DFT results

Formula, Space group, System, Method, Remark, Result
(112̄0)-oriented Al₃InPAs₃ surface, No. 156, 8.1 Å film, r2SCAN+D3(BJ), doubtful: it includes the strain energy of another functional's geometry, surface energy 0.8 J/m2
Al₂La₂SrGe₄, No. 8, -, PET-OMAD-S (machine-learned potential), -, shear modulus (Hill average) 27.48 GPa; Young's modulus (Hill average) 71.93 GPa; highest zone-centre vibration of the computed cell 305.4 cm⁻¹; energy of mixing from Sr3Al2Ge4 and La3Al2Ge4 in the C2/m structure 12.10 meV/atom; Poisson's ratio (Hill average) 0.309; longitudinal speed of sound in a polycrystal 4.160 km/s
AlCu₂Co₂, No. 166, -, MACE-MPA-0 (machine-learned potential), -, elastic constant C44 48.48 GPa; Poisson's ratio (Hill average) 0.330; longitudinal speed of sound in a polycrystal 5.163 km/s; transverse speed of sound in a polycrystal 2.599 km/s; elastic Debye temperature 381.2 K
(110)-oriented WTiB₂ surface, No. 38, 4.4 Å film, DFT-r2SCAN, doubtful: it includes the strain energy of another functional's geometry, surface energy 3.3 J/m2
Y3AlO6, R-3, "neutral O vacancy (next to 1 Al), 40-atom cell", DFT-HSE06, -, theoretical widest gap near the Fermi level 3.428 eV; theoretical gap between filled and empty levels 2.434 eV
NiMoP, No. 62, -, DFT-PBEsol, -, lattice constant a 5.727 Å; lattice constant b 3.622 Å; lattice constant c 6.940 Å
Ta₂CdZn₃N₆, No. 5, -, DFT-HSE06, doubtful: it includes the strain energy of another functional's geometry, formation energy -0.4 eV/atom
potassium calcium chloride, No. 63, "Sr atom occupying a Ca lattice site, 1 in 6", DFT-PBEsol, -, substitution energy 0.0 eV
ZrHf₂SiC₄, No. 156, -, r2SCAN+SOC, doubtful: it includes the strain energy of another functional's geometry, formation energy -0.3 eV/atom
(100)-oriented GaIn₄As₅ surface, No. 119, 8.5 Å film, r2SCAN+D3(BJ)-ATM, doubtful: it includes the strain energy of another functional's geometry, surface energy 0.7 J/m2
HgMnF6, R-3, -, DFT-r2SCAN, -, largest spin moment on one atom 2.575 μB
IrPt, -, "(001) film, about 8 Å thick, with Ni for the outermost Ir", DFT-PBEsol, -, work function 5.3 eV
Ta₃CSe₃, -, sheet, DFT-r2SCAN, -, lattice constant a 5.729 Å; lattice constant b 9.923 Å; height between the outermost atoms 5.903 Å
Rh₃Ca₂P, No. 166, "neutral antisite Rh on the Ca sublattice, 24-atom cell", DFT-HSE06, -, density of states within about 0.4 eV of the Fermi level 0.458 states/eV per atom
(100)-oriented MgSe₂ surface, No. 12, 9.2 Å film, DFT-HSE06, -, theoretical band gap 0.5 eV
β-mercury sulfide, -, "Ni atom occupying a Hg lattice site, 1 in 16", r2SCAN+rVV10, "doubtful: the run may have ended in a false, metastable or unconverged electronic or spin state", substitution energy 0.1 eV
(110)-oriented Al₅Ga₄Zn surface, No. 10, 4.1 Å film, PET-OMat-S (machine-learned potential), -, surface energy 0.6 J/m2
InAu₂Y, -, "(110) film, about 7 Å thick", HISS, -, density of states within about 0.2 eV of the Fermi level 0.355 states/eV per atom
ZrNiGe, P63mc, -, DFT-r2SCAN, -, volume 16 Å³/atom
GaAl3P2As2, Amm2, -, SCAN, -, volume 22 Å³/atom
NbAlSc₂O₇, No. 8, "neutral antisite Nb on the Sc sublattice, 33-atom cell", DFT-HSE06, -, mean outward shift of the defect site's first shell of neighbours 0.020 Å; largest shift of a host atom 0.147 Å
(101̄0)-oriented PdNbSi surface, No. 189, 3.7 Å film, DFT-HSE06, doubtful: it includes the strain energy of another functional's geometry, surface energy 2.1 J/m2
Sn₃Pd₆Sr₃AsP₂, No. 42, -, SOGGA, doubtful: it includes the strain energy of another functional's geometry, energy of mixing from SrPd2SnP and SrPd2SnAs in the I4mm structure -4.958 meV/atom
Mo₂NbSiC₄, No. 156, -, DFT (LDA), -, density of states within about 0.4 eV of the Fermi level 0.493 states/eV per atom